With HSE, we obtain for Mg on Hf's site next to Zr on Hf's site in monoclinic HfO2 (P21/c) (charge -1, spin 1/2, about C1 symmetry, nucleus: O with 2 Hf at 2.16 to 2.23 Å and 1 Mg at 2.17 Å, with the most spin) (remark: this charge is never the stable one) an isotropic ¹⁷O hyperfine coupling a of -44.4 MHz, an axial ¹⁷O hyperfine coupling b (A∥ = a + 2b) of -127 MHz, a quadrupole coupling eQVzz/h of ¹⁷O of -15.1 MHz, a field-gradient asymmetry η of 0.08, a net spin on the atom (in its Voronoi cell) of 0.868 electrons and a net s spin on the atom (in its PAW sphere) of 0.012 electrons.